Computed values

- nickel monosilicide (Pnma, No. 62), N_Ni–O_Ni defect pair, with both N and O off-center,, MnP type structure, 96-site supercell, 4.03 Å apart, on lattice sites 2.69 Å apart, sharing no host neighbours, N beside 3 Si and 1 Ni, O beside 3 Si: DFT (r2SCAN) relaxation volume change ΔV_rel on pairing -0.7 Å^3, maximum displacement d_max of the host atoms 0.33 Å, partial charge on nitrogen from Bader analysis -2.18 e, minimum N-Si distance 1.80 Å, off-center displacement of N 1.02 Å, partial charge on oxygen from Bader analysis -1.73 e
- copper (Fm-3m, No. 225), Ag-S complex formed by replacing two Cu atoms with one Ag and one S, 108-site supercell, 3.59 Å apart, on lattice sites 3.57 Å apart, sharing 4 host neighbours: DFT (r2SCAN) relaxation volume change ΔV_rel on pairing -0.2 Å^3, maximum displacement d_max of the host atoms 0.08 Å, partial charge on silver from Bader analysis -0.18 e, minimum Ag-Cu distance 2.58 Å, off-center displacement of Ag 0.02 Å, partial charge on sulfur from Bader analysis -0.76 e